DFT results

Within HISS, a (0 1 0)-oriented Mg$_{4}$La$_{2}$PtPd surface (Amm2, No. 38) (8.5 Å thick layer) (remark: doubtful: it includes the strain energy of another functional's geometry) is found to have a surface energy of 1.02 J/m2. Within HSE, CdZn4S2Te3 (R3m) is found to have a volume of 26.4 Å³/atom. HfRhSi (Pnma, No. 62) was studied in GGA-PBEsol, where its volume equals 15.4 Å³/atom. Within GGA-PBEsol, Nb5Mo4 (I4/mmm) is found to have an elastic constant C33 of 401.2 GPa, an elastic constant C44 of 71.59 GPa, a Poisson's ratio (Hill average) of 0.326, a longitudinal speed of sound in a polycrystal of 5.992 km/s, a transverse speed of sound in a polycrystal of 3.045 km/s and an elastic Debye temperature of 399.6 K. Sc$_{6}$AsP$_{2}$Sb$_{3}$ (C2/m, No. 12) was studied in r²SCAN, where its density equals 4.813 g/cm³, its mean distance to the nearest neighbour equals 2.750 Å, its lattice constant a equals 6.825 Å, its lattice constant b equals 11.81 Å, its lattice constant c equals 6.986 Å and its β of the conventional cell equals 109.0 °. Within HSE12, SrMgCu$_{2}$Ga$_{2}$ (P$\bar{3}$m1, No. 164) is found to have a density of states within about 0.2 eV of the Fermi level of 0.303 states/eV per atom. Hf3TaMn4 (P4/mmm) was studied in PET-OMat-S (machine-learned potential), where its elastic constant C44 equals 46.60 GPa, its Poisson's ratio (Hill average) equals 0.328, its longitudinal speed of sound in a polycrystal equals 4.318 km/s, its transverse speed of sound in a polycrystal equals 2.184 km/s and its elastic Debye temperature equals 292.7 K. Within HSE, La2Zr2O7 (Fd-3m) is found to have a theoretical widest gap near the Fermi level of 5.540 eV and a theoretical gap between filled and empty levels of 5.540 eV. Within r²SCAN, a neutral Pt vacancy (12-fold site) in YPt$_{3}$P (Pm, No. 6) (30-atom supercell) is found to have a largest shift of a host atom of 0.129 Å. Within HSEsol+SOC, a (11$\bar{2}$0)-oriented WMoCr surface (P3m1, No. 156) (4.3 Å thick layer) (remark: doubtful) is found to have a density of states within about 0.2 eV of the Fermi level of 0.761 states/eV per atom. Within GGA-PBEsol, a (10$\bar{1}$0)-oriented SrIrZn$_{2}$ surface (P6$_{3}$/mmc, No. 194) (7.4 Å thick layer) is found to have a surface energy of 1.08 J/m2. MnRhCoSi (F$\bar{4}$3m, No. 216) was studied in GGA-PBEsol, where its volume equals 11.9 Å³/atom. Within GGA-PBEsol, a (11$\bar{2}$0)-oriented Zr$_{4}$AsN$_{2}$S surface (P$\bar{6}$m2, No. 187) (8.4 Å thick layer) is found to have a work function of 3.32 eV. Within r²SCAN, La$_{2}$PdNiSb$_{2}$ (P$\bar{6}$m2, No. 187) is found to have a formation energy of -1.11 eV/atom. Within HSE03, the (110) surface of Be2SeTe (I-42d) (9.5 Å film) is found to have an ionization energy of 6.03 eV. Ti-site Zr in TiPo (P6$_{3}$/mmc, No. 194) (1 in every 18 substituted) was studied in r²SCAN (remark: doubtful: it relaxed to a cell whose proportions differ from the given one's by over 8%), where its substitution energy equals -1.24 eV. Within r²SCAN, K3Sb2 (C2/c) is found to have a shortest distance between two atoms of 2.798 Å. Pt2Pd4In (C2/m) was studied in WC, where its density of states within about 0.2 eV of the Fermi level equals 0.958 states/eV per atom. Within PBEsol+DMFT, a neutral Mn vacancy in HfNbMnCo (F$\bar{4}$3m, No. 216) (32-atom supercell) is found to have a largest lasting moment of a d shell in the paramagnet of 0.850 μB and a largest instantaneous moment of a d shell of 1.851 μB. Fe-site Os in TiFeO$_{4}$ (I$\bar{4}$m2, No. 119) (1 in every 5 substituted) was studied in r2SCAN+rVV10 (remark: doubtful), where its density of states within about 0.4 eV of the Fermi level equals 0.193 states/eV per atom, its spin polarisation near the Fermi level equals -7.40 %, its net spin moment of the cell equals 15.97 μB and its largest spin moment on one atom equals 3.642 μB. Within rev-vdW-DF2, Al substituting for Te (6-fold site) in Te4O9 (R-3) (1 in 8) is found to have a net spin moment of the cell of 0.999 μB and a largest spin moment on one atom of 0.216 μB. The (100) surface of Rh3Pt7 (C2/m) (20.6 Å film) was studied in GGA-PBEsol, where its density of states within about 0.2 eV of the Fermi level equals 1.848 states/eV per atom. Within GGA-PBEsol, PbHgS$_{2}$ (P3m1, No. 156) is found to have a volume of 26.0 Å³/atom. A neutral C vacancy in Co2HfCSi (Cmcm) (30-atom cell, from the pure elements) was studied in GGA-PBEsol, where its formation energy equals 0.59 eV.